First-principles data

1. orthorhombic Hf2Fe2IrRhAlIn [I212121]: TPSS (remark: doubtful: it includes the strain energy of another functional's geometry) ΔE_mix vs. P-4m2 Hf2Fe2IrRhAl2 and P-4m2 Hf2Fe2IrRhIn2 3.458 meV atom⁻¹